Simulation summary

polar orthorhombic (Pca21) ZrO2 with Se on 6.25% of the anion sites, Zr32O60Se4 cell at its equilibrium lattice parameters by DFT (PBEsol) (remark: not checked against measurements) => tr(ε_∞)/3 6.21